Compound  Case  Functional  Remark  C_Q (e²qQ/h) of ⁷¹Ga [MHz]
amorphous InGaZnO₄ with a low mass density of 5.24 g cm⁻³  Ga atom (bonded to 4 O; 2.78 Å from the defect) at an O vacancy (charge +2; the missing O was bonded to 1 In, 1 Ga and 1 Zn; nearest metals In at 2.3 Å, Zn at 2.4 Å, Ga at 2.8 Å, In at 3.1 Å and Ga at 3.4 Å)  LAK on r2SCAN geometries  such values missed their lab check; a learned potential made the glass  25.3